First-principles data

ordered Hf0.5Zr0.5O2 (space group Pc, no. 7), substitutional Al on the Hf site next to substitutional N on the O site, polar orthorhombic phase, Hf and Zr in alternate (001) planes, charge +3, at a 3-fold site of O, C1 symmetry, local vibrational mode: the highest of 2; PBEsol at r2SCAN's lattice (remark: its lab check passed, but had no case like this); harmonic wavenumber 1148 cm-1
a-In–Ga–Zn–O with cation ratio In:Ga:Zn = 2:1:3, O atom (bonded to 2 In and 2 Zn; 2.59 Å from the defect) at interstitial H (charge -1; as a hydroxyl; nearest metals Zn at 2.5 Å, In at 2.5 Å, Zn at 2.5 Å, Zn at 2.6 Å and In at 2.7 Å); r²SCAN (remark: such values missed their lab check; a learned potential made the glass; it may ionize in a larger cell; metals trap two of the electrons, and in HSE06 such forms are almost never as stable as charge +1); quadrupole coupling C_Q of ¹⁷O -1.53 MHz; field-gradient asymmetry η 0.67
amorphous In-Zn oxide (In:Zn = 5:1), O atom (neighbours In at 2.14 Å (which has 6 O), In at 2.15 Å (5 O), In at 2.15 Å (6 O), In at 2.17 Å (6 O)), defect-free, quenched sample 7, rearranged to a lower form, 1 eV broadening, energy scale calibrated to ZnO's measured peak; r2SCAN with a full core hole (remark: not checked against measurements; a learned potential made the glass); peak cross-section of the O K-edge absorption (1st of 4 peaks) 1.10 Mb; peak cross-section of the O K-edge absorption (2nd of 4 peaks) 0.66 Mb; peak cross-section of the O K-edge absorption (3rd of 4 peaks) 0.78 Mb; peak cross-section of the O K-edge absorption (4th of 4 peaks) 0.45 Mb
parallel bilayer of H-WTe2 on GaS in AbbA CaC stacking, site order bottom to top, uppercase = anion, coherently strained layers; LDA (remark: not checked against measurements); valence band maximum relative to the vacuum above -5.019 eV; conduction band minimum relative to the vacuum above -3.959 eV
tetragonal (P42/nmc) ZrO2 with Al on 6.25% of the cation sites and compensating vacancies on 1.56% of the O sites, with the dopants filling adjacent cation planes in turn, normal to the polar phase's c axis, stress-free, Zr30Al2O63 cell; r²SCAN (remark: not checked against measurements); mean optical permittivity 4.95
a-InZnO (In:Zn = 2:1), O atom (neighbours Zn at 2.06 Å (which has 4 O), In at 2.12 Å (5 O), In at 2.17 Å (6 O), In at 2.37 Å (6 O)), melt-quench model no. 6, without defects, 1 eV smearing, energy calibration from the experimental ZnO peak position; r2SCAN with a full core hole (remark: not checked against measurements; a learned potential made the glass); peak cross-section of the O K-edge absorption (1st of 4 peaks) 0.94 Mb; peak cross-section of the O K-edge absorption (2nd of 4 peaks) 0.81 Mb; peak cross-section of the O K-edge absorption (3rd of 4 peaks) 0.43 Mb; peak cross-section of the O K-edge absorption (4th of 4 peaks) 0.34 Mb
a-In–Ga–Zn–O with cation ratio In:Ga:Zn = 3:1:2, hydroxyl's O at an O vacancy holding two H (charge +2); r2SCAN ΔSCF (remark: a learned potential made the glass; some sites include a lasting rearrangement of the glass); scatter (1σ) of the core-level O 1s binding-energy shift (over 7 sites) 0.37 eV
bimolecular gas-phase exchange Zr(C2H5)F3 + Zn(C2H5)2 → Zr(C2H5)2F2 + Zn(C2H5)F; collision-limit rate theory on r2SCAN-D4//ωB97X-D3(BJ) (remark: not checked against measurements; no saddle was found, and the real rate may be far lower); log10 of an upper bound on the rate constant in cm³ molecule⁻¹ s⁻¹ (100 °C, high-pressure limit) -25.5; log10 of an upper bound on the rate constant in cm³ molecule⁻¹ s⁻¹ (200 °C, high-pressure limit) -22.1; log10 of an upper bound on the rate constant in cm³ molecule⁻¹ s⁻¹ (300 °C, high-pressure limit) -19.9; log10 of an upper bound on the rate constant in cm³ molecule⁻¹ s⁻¹ (400 °C, high-pressure limit) -18.3
amorphous HfO2 with 6.7 OH per nm², band of the symmetric Hf-O stretch of OH bonded to two Hf (2 modes per cell) at the reacting site after the step O-H* + HfCl4 → O-HfCl3* + HCl, 1.2 nm² cell; GGA-PBEsol (remark: one small patch, and a learned potential made the glass; the product may have lower forms); mean length of the stretching bonds 2.128 Å
Sb-on-Si substitutional center near the interface of SiO2 with the polar basal planes of 4H-SiC, 1.3 Å deep in 4H-SiC from interface 2, SiO2 on the (000-1) C face, 4-fold C-coordinated site; HSE06 (remark: one site in one model; this method missed its lab check); isotropic C-13 hyperfine coupling of the atom with the most spin (charge state 0) 233.0 MHz
reaction TiCpCl3* + Si* → TiCpCl2* + SiCl* on Si-terminated TiSi(210) (axes b < c < a); optB88-vdW//rev-vdW-DF2 (remark: this method puts whole depositions too far uphill); reaction energy (each species adsorbed separately) -0.21 eV
rock salt ZnO with Na on 8.33% of the cation sites and Ga on 8.33% of the cation sites, stress-free, one quasi-random Zn40Na4Ga4O48 cell; r²SCAN (remark: the same calculation in r2SCAN+rVV10 missed its lab check); energy relative to the wurtzite phase 117.7 meV per formula unit